First-principles data

- the (111) surface of cubic P-43m ZrO2, bare, lowest termination found: r2SCAN+rVV10 (remark: not checked against measurements; keeps its phase only while its symmetry is held) surface energy 1.39 J/m²
- (110) crystal face of the non-centrosymmetric orthorhombic Pca2_1 polymorph of HfO2, polar axis c, bare, lowest termination found: r2SCAN+rVV10 (remark: not checked against measurements) surface energy 2.08 J/m²
- the (101) surface of tetragonal (P42/nmc) Hf0.5Zr0.5O2, indexed on the primitive cell, bare, lowest termination found: r2SCAN+rVV10 (remark: not checked against measurements) surface energy 1.51 J/m²